Simulation summary

formula  space group  theory  result
rhombohedral ZnPd6Ba2B  R-3m, no. 166  r2SCAN  unsigned quadrupole coupling constant (QCC) of Pd 127 MHz; highest NQR transition frequency for Pd 37.0 MHz; zz component of the Zn electric-field-gradient tensor in its principal axis system -9.27 ×10²¹ V/m²; zinc electric field gradient (EFG) asymmetry parameter 0.00; unsigned quadrupole coupling constant (QCC) of Zn 27.3 MHz; highest NQR transition frequency for Zn 8.20 MHz
hexagonal Al3RuLa2  P63/mmc, no. 194  r2SCAN  unsigned quadrupole coupling constant (QCC) of Ru 31.6 MHz; highest NQR transition frequency for Ru 9.47 MHz; zz component of the Al electric-field-gradient tensor in its principal axis system -2.22 ×10²¹ V/m²; aluminum electric field gradient (EFG) asymmetry parameter 0.14; unsigned quadrupole coupling constant (QCC) of Al 7.86 MHz; highest NQR transition frequency for Al 2.35 MHz
monoclinic V2KRb2CsO7  C2/m, no. 12  r2SCAN  unsigned quadrupole coupling constant (QCC) of Rb 9.09 MHz; highest NQR transition frequency for Rb 4.68 MHz; zz component of the K electric-field-gradient tensor in its principal axis system -3.32 ×10²¹ V/m²; potassium electric field gradient (EFG) asymmetry parameter 0.25; unsigned quadrupole coupling constant (QCC) of K 4.84 MHz; highest NQR transition frequency for K 2.45 MHz
tetragonal Nb3Ba2CsO10  P4/mmm, no. 123  r2SCAN  unsigned quadrupole coupling constant (QCC) of Ba 13.9 MHz; highest NQR transition frequency for Ba 6.93 MHz
orthorhombic AgHfSc  Cmcm, no. 63  r2SCAN  unsigned quadrupole coupling constant (QCC) of Hf 1200 MHz; highest NQR transition frequency for Hf 244 MHz; zz component of the Ag electric-field-gradient tensor in its principal axis system -1.64 ×10²¹ V/m²; silver electric field gradient (EFG) asymmetry parameter 0.32
La2NiRh4Ge3  P-4m2  r2SCAN  unsigned quadrupole coupling constant (QCC) of Ni 1.02 MHz; highest NQR transition frequency for Ni 0.509 MHz
orthorhombic Ga5InNi2  Immm, no. 71  r2SCAN  unsigned quadrupole coupling constant (QCC) of In 441 MHz; highest NQR transition frequency for In 73.5 MHz
tetragonal CrTa4  I4/m, no. 87  r2SCAN  unsigned quadrupole coupling constant (QCC) of Cr 3.69 MHz; highest NQR transition frequency for Cr 1.84 MHz
tetragonal HfMnN2  I41/amd, no. 141  r2SCAN  unsigned quadrupole coupling constant (QCC) of Hf 502 MHz; highest NQR transition frequency for Hf 108 MHz; zz component of the N electric-field-gradient tensor in its principal axis system 2.73 ×10²¹ V/m²; nitrogen electric field gradient (EFG) asymmetry parameter 0.80; unsigned quadrupole coupling constant (QCC) of N 1.35 MHz; highest NQR transition frequency for N 1.28 MHz
trigonal ZnMgSeS  P3m1, no. 156  r2SCAN  unsigned quadrupole coupling constant (QCC) of S 5.46 MHz; highest NQR transition frequency for S 2.73 MHz
trigonal HfScN  P3m1, no. 156  r2SCAN  unsigned quadrupole coupling constant (QCC) of Hf 772 MHz; highest NQR transition frequency for Hf 165 MHz; zz component of the N electric-field-gradient tensor in its principal axis system -0.13 ×10²¹ V/m²; nitrogen electric field gradient (EFG) asymmetry parameter 0.00; unsigned quadrupole coupling constant (QCC) of N 0.065 MHz; highest NQR transition frequency for N 0.049 MHz
monoclinic Al2ZnPt8  C2/m, no. 12  r2SCAN  unsigned quadrupole coupling constant (QCC) of Al 5.44 MHz; highest NQR transition frequency for Al 1.62 MHz